When a surface N atom (bonded to 2 H and 2 Si; donating an H bond to Cl; 1.0 Å below the adsorbate-free surface's top heavy atom) beside reacted HCl (split into Cl (with no bond to the surface) and H (on N)) on amorphous Si3N4 bearing 4.3 NH2 groups and 4.3 NH groups per square nanometer (coverage 0.86 per nm²) is calculated with r²SCAN ΔSCF on r²SCAN+rVV10 geometries (remark: its lab check passed, but had no case like this; one small patch, and a learned potential made the glass; the surface is metastable, as it has a lower form; other products may be lower), the core-level N 1s binding energy (from the vacuum level of the adsorbate-free surface, calibrated to one measured line) is 403.39 eV, the core-level N 1s binding-energy shift (relative to the substrate's own line) is 2.37 eV, the initial-state part of the N 1s shift (relative to the substrate's own line) is 1.85 eV and the final-state (screening) part of the N 1s shift (relative to the substrate's own line) is 0.52 eV.
We ran HSE06 ΔSCF on r²SCAN+rVV10 geometries on an N atom (in C6H6N; bonded to H and C, and to Si of the surface) of the adsorbed product of the step OH* + aniline → NHPh* + H2O on hydroxylated α-cristobalite SiO2(101) (single silanols, 4.9 OH/nm²) (coverage 0.61 per nm²) (remark: its lab check passed, but had no case like this; the product may have lower forms) and found that its core-level N 1s binding energy (from the vacuum level of the adsorbate-free surface, calibrated to one measured line) is 404.38 eV.